DFT results

formula	functional	remark	result
TaN(10-11) surface reaction TaCl₅* → TaCl₄* + Cl* (ε phase, N-terminated slab)	harmonic transition-state theory on rev-vdW-DF2	this method missed its lab check on barriers; it probably has a faster way to split	base-10 logarithm of the forward reaction rate constant in s⁻¹ at 200 °C 11.3; base-10 logarithm of the forward reaction rate constant in s⁻¹ at 300 °C 11.4; base-10 logarithm of the forward reaction rate constant in s⁻¹ at 400 °C 11.4; log10 of the reverse rate constant in s⁻¹ at 300 °C, per site at unit coverages -4.3; log10 γ at 300 °C, γ = reaction probability per gas-surface collision 0.0
SiClF* dissociation into SiCl* and F* on the Si-terminated C49-TiSi₂(021) surface (a < c < b)	harmonic transition-state theory on r2SCAN+rVV10//rev-vdW-DF2	the same calculation in rev-vdW-DF2 missed its lab check on barriers	base-10 logarithm of the forward reaction rate constant in s⁻¹ at 200 °C 2.1; base-10 logarithm of the forward reaction rate constant in s⁻¹ at 300 °C 3.9; base-10 logarithm of the forward reaction rate constant in s⁻¹ at 400 °C 5.3; log10 of the reverse rate constant in s⁻¹ at 300 °C, per site at unit coverages 2.3
the reaction CHNH* → CNH* + H* on Si-terminated Mo5Si3(110)	harmonic transition-state theory on RPBE//rev-vdW-DF2	the barrier may be too low, as DFT didn't follow the whole path; a much lower path may exist	base-10 logarithm of the forward reaction rate constant in s⁻¹ at 200 °C 5.1; base-10 logarithm of the forward reaction rate constant in s⁻¹ at 300 °C 6.8; base-10 logarithm of the forward reaction rate constant in s⁻¹ at 400 °C 8.0; log10 of the reverse rate constant in s⁻¹ at 300 °C, per site at unit coverages 7.2
the reaction AlCpI* → AlI* + (Cp)* on Al-terminated Al3Ta(110)	harmonic transition-state theory on optB88-vdW//rev-vdW-DF2	the same calculation in rev-vdW-DF2 missed its lab check on barriers	base-10 logarithm of the forward reaction rate constant in s⁻¹ at 200 °C 6.1; base-10 logarithm of the forward reaction rate constant in s⁻¹ at 300 °C 7.3; base-10 logarithm of the forward reaction rate constant in s⁻¹ at 400 °C 8.1
surface step CH₂CHCHCH₂* + O* → CH₂CHCCH₂* + OH* on the (211) face of rhodium	harmonic transition-state theory on optB88-vdW//rev-vdW-DF2	the same calculation in rev-vdW-DF2 missed its lab check on barriers	lg(k_f/s⁻¹) at 200 °C, site-normalised, unit coverages -4.8; lg(k_f/s⁻¹) at 300 °C, site-normalised, unit coverages -1.9; lg(k_f/s⁻¹) at 400 °C, site-normalised, unit coverages 0.2; log10 of the reverse rate constant in s⁻¹ at 300 °C, per site at unit coverages 1.8
surface step Ir(CH₂CHCH₂)(CO)₃* + H* → Ir(CO)₃* + CH₃CHCH₂* on the (211) face of iridium	harmonic transition-state theory on RPBE//rev-vdW-DF2	a lower minimum lies just before the saddle; only an estimate, as no saddle converged	lg(k_f/s⁻¹) at 200 °C, site-normalised, unit coverages 10.5; lg(k_f/s⁻¹) at 300 °C, site-normalised, unit coverages 11.2; lg(k_f/s⁻¹) at 400 °C, site-normalised, unit coverages 11.7
surface step CHCHC(O)CHCHC* + O* → CCHCHC(O)CHC* + OH* on the (110) face of molybdenum	harmonic transition-state theory on optB88-vdW//rev-vdW-DF2	the same calculation in rev-vdW-DF2 missed its lab check on barriers	lg(k_f/s⁻¹) at 200 °C, site-normalised, unit coverages -3.3; lg(k_f/s⁻¹) at 300 °C, site-normalised, unit coverages -0.5; lg(k_f/s⁻¹) at 400 °C, site-normalised, unit coverages 1.5; log10 of the reverse rate constant in s⁻¹ at 300 °C, per site at unit coverages 7.5
dissociation of adsorbed SiOH into adsorbed OH and Si on Ru(10-11)	harmonic transition-state theory on r2SCAN+rVV10//rev-vdW-DF2	the same calculation in rev-vdW-DF2 missed its lab check on barriers	base-10 logarithm of the forward reaction rate constant in s⁻¹ at 200 °C -2.3; base-10 logarithm of the forward reaction rate constant in s⁻¹ at 300 °C 0.2; base-10 logarithm of the forward reaction rate constant in s⁻¹ at 400 °C 1.9; log10 of the reverse rate constant in s⁻¹ at 300 °C, per site at unit coverages 4.4